DFT results

N2H4* → NH2NH* + H* on Mo(321) precovered with 1.2 C6H6/nm², slab area 1.67 × 10⁻¹⁴ cm² per cell / RPBE//rev-vdW-DF2 (remark: the clean surface's cell may differ in width) / energy of the transition state less that on the clean surface, both relative to the gas -0.04 eV
the reaction CH3CH(CH3)OH* → CH3C(CH3)OH* + H* on Ru(0001) precovered with 1.3 cod per nm², 1.59 nm² cell, cod: 1,5-cyclooctadiene / RPBE//rev-vdW-DF2 (remark: the clean surface's cell may differ in width) / energy of the transition state less that on the clean surface, both relative to the gas 0.19 eV